Computed values

crystal & symmetry & functional & average distance d_avg from Br to the 8 nearest atoms [angstrom] & average distance d_avg from Cl to the 8 nearest atoms [angstrom] \\
\hline
K6F4BrCl & C2/m & r²SCAN & 3.378 & 3.364 \\